Computed values

Calculations on Zn3Mg2SSe4 [Imm2] with r²SCAN+D3(BJ) (remark: doubtful: it includes the strain energy of another functional's geometry) yield an enthalpy of formation of -1.11 eV atom⁻¹.
Calculations on Al2Pd4TiHf [P-6m2] with r²SCAN+D3(BJ) yield an enthalpy of formation of -0.77 eV atom⁻¹.
With DFT (PBEsol), we obtain for Cr4CuTe8 [F-43m] an enthalpy of formation of -0.15 eV atom⁻¹.
Calculations on ZnMgHg2Se4 [I-4] with DFT-LDA (remark: doubtful: it includes the strain energy of another functional's geometry) yield an enthalpy of formation of -0.57 eV atom⁻¹.
Calculations on PtPd3S8 [C2/m] with HSE06 hybrid DFT (remark: doubtful: it includes the strain energy of another functional's geometry) yield an enthalpy of formation of -0.17 eV atom⁻¹.
With r2SCAN meta-GGA, we obtain for Rb2TeCl4I2 [I4/m] an enthalpy of formation of -1.32 eV atom⁻¹.
With DFT-LDA, we obtain for GaPd2BaSb [P4/nmm] (remark: doubtful: it includes the strain energy of another functional's geometry) an enthalpy of formation of -0.78 eV atom⁻¹.
With HSE06 hybrid DFT, we obtain for BiGaCsH [P3m1] (remark: doubtful: it includes the strain energy of another functional's geometry) an enthalpy of formation of -0.31 eV atom⁻¹.
With mBEEF, we obtain for Sr2Ca2Mg [I4/mmm] (remark: doubtful: it includes the strain energy of another functional's geometry) an enthalpy of formation of 0.02 eV atom⁻¹.
Calculations on Zn2Cu4Si2Te7Se [P1] with DFT-LDA (remark: doubtful: it includes the strain energy of another functional's geometry) yield an enthalpy of formation of -0.02 eV atom⁻¹.
With r2SCAN meta-GGA, we obtain for Nb2MoVS8 [P-6m2] (remark: doubtful: it includes the strain energy of another functional's geometry) an enthalpy of formation of -1.11 eV atom⁻¹.
Calculations on Ga2ZnAg4Ca [R-3m] with HSE06 hybrid DFT (remark: doubtful: it includes the strain energy of another functional's geometry) yield an enthalpy of formation of -0.12 eV atom⁻¹.